We ran rev-vdW-DF2//r2SCAN+rVV10 on atomic Cl on the (110) surface of GaAs whose topmost Ga and As atoms each carry one OH and one H, respectively (coverage of 0.74 nm⁻²) (remark: not checked against measurements; a bond of the surface opens) and found that its E_slab+ads − E_slab − E_ads,free is -2.56 eV and its energy of adsorption from half an isolated Cl₂ molecule is -1.14 eV.